[rVV10] CuGaSeTe (space group R3m, No. 160): energy of formation = -0.12 eV per atom
[r2SCAN+rVV10] Al2Se3S2 (space group Cm), on the lattice of In2Se3S2: computed smallest direct gap = 1.600 eV